DFT results

## monoclinic Ag$_2$AlGaTe$_4$ (space group No. 7)
HSE06 results
remark: doubtful: it includes the strain energy of another functional's geometry
ΔE$_{mix}$ vs. Pmn21 AgAlTe$_2$ and Pmn21 AgGaTe$_2$: 0.039 meV per atom

## Ag4AlGa3Te8 (space group Cm)
HSE06 results
remark: doubtful: it includes the strain energy of another functional's geometry
ΔE$_{mix}$ vs. Pmn21 AgAlTe$_2$ and Pmn21 AgGaTe$_2$: 0.096 meV per atom